Calculated properties

We ran r2SCAN on Zr₅HgIn₄ [P4/mmm] and found that its resistivity times mean free path along worst axis is 30.5 ×10⁻¹⁶ Ω m². We ran r2SCAN on Hf₄Al₃C₆ [P6₃/mmc] and found that its mean Bader charge (Hf) is 2.04 e, its mean Bader charge (Al) is 2.38 e and its mean Bader charge (C) is -2.55 e.